α-quartz SiO2(0001) (9.7 geminal silanols per nm²) with adsorbed H2S (coverage 0.70 per nm², intact) was studied in RPA+rSE@PBEsol//r2SCAN+rVV10 (remark: the same calculation in CCSD(T)-corrected RPA+rSE missed its lab check), where its adsorption energy (negative if bound) equals -0.23 eV.
HNMe2 adsorbed on Si(100)-(2×1), with one OH and one H on each dimer, and every OH on the same side of the row (coverage 0.85 per nm², intact) was studied in RPBE-D3//r2SCAN+rVV10 (remark: not checked against measurements), where its adsorption energy (negative if bound) equals -0.78 eV.